DFT results

A cobalt interstitial defect (Co$_{i}$) in Si was studied in r²SCAN with HSE06 band edges (remark: a lower state may be missing; less sure for a partly filled d or f shell), where its transition level ε(+/0) measured from the VBM equals 0.79 eV and its transition level ε(+/0) measured down from the CBM equals 0.35 eV. In the lab, Si (Fd-3m) shows a defect level above the valence band of 0.31 eV (for Co, donor, assigned to interstitial Co, site assignment unconfirmed).

Within r²SCAN+rVV10 on r²SCAN geometries, an extra Ag atom in hydrogenated amorphous silicon, with 10% H (mean over cells' lowest sites) (remark: not checked against measurements; a learned potential made the glass) is found to have a transition level ε(+/−) measured from the VBM of 0.58 eV.